{"formula": "ordered MoS0.5Se1.5", "sg": "#156", "case": "+3% biaxial (0001) strain at constant perpendicular cell length", "xc": "GFN1-xTB (tight binding)", "remark": "doubtful: it relaxed to a cell whose proportions differ from the given one's by over 8%", "energy relative to the unstrained cell [meV/atom]": 16.98, "mean in-plane stress, positive in tension [GPa]": 4.410}
{"formula": "Ru2FeAl", "sg": "#225", "case": "(110) plane strained biaxially by +1.6%", "xc": "MACE-MPA-0 (machine-learned potential)", "remark": "not the ground state", "energy relative to the unstrained cell [meV/atom]": 8.676, "mean in-plane stress, positive in tension [GPa]": 6.240}
{"formula": "ordered Mg0.25Hg0.75Se0.75Te0.25", "sg": "#156", "case": "+3% biaxial (11-20) strain at constant perpendicular cell length", "xc": "r²SCAN", "energy relative to the unstrained cell [meV/atom]": 16.24, "mean in-plane stress, positive in tension [GPa]": 2.734}
{"formula": "MnCoNi6", "sg": "Pmm2", "case": "-0.75% uniaxial strain along [001]", "xc": "SevenNet-l3i5 (machine-learned potential)", "energy relative to the unstrained cell [meV/atom]": 0.449, "uniaxial stress, positive in tension [GPa]": -1.763}